| Formula | Symmetry | Method | Remark | Theoretical VBM–CBM gap [eV] |
|---|---|---|---|---|
| Ag4 Se4 Zr1 | I-42m, No. 121 | DFT-HSE06 | - | 1.91 |
| SrS3 | Aea2 | an optimally tuned hybrid with spin-orbit coupling | - | 3.01 |
| Al1 In1 Te3 | Cc, No. 9 | HSEsol | - | 1.60 |
| Cu1 S1 Sm2 | Cmcm, No. 63 | DFT-HSE06 | 4f levels left out | 0.00 |
| K2NiF4-type Ca<sub>2</sub>GeO<sub>4</sub> | - | DFT-r2SCAN | - | 4.03 |
| N4 Sc3 Ti1 | Cmmm, No. 65 | DFT-r2SCAN | - | 0.00 |
| Mg3 Se1 Te2 | Cc, No. 9 | r2SCAN+rVV10 | - | 2.94 |
| O3 Sc1 V1 | R-3, No. 148 | DFT-HSE06 | - | 2.97 |
| Pd2 Se3 | R-3m, No. 166 | DFT-HSE06 | - | 0.00 |
| Li2 O14 Sr9 Zn4 | C2/m, No. 12 | DFT-HSE06 | - | 3.69 |
| Co1 Cs2 F5 | Cmmm, No. 65 | DFT-HSE06 | - | 4.12 |
| Al2 C1 S1 | P-3m1, No. 164 | DFT-HSE06 | - | 3.40 |